Calculated properties

Task: estimate the LDA result for the barium nickel nitride Ba₂NiN₂ (Fmmm).
Answer: maximum local spin moment 0.853 Bohr magnetons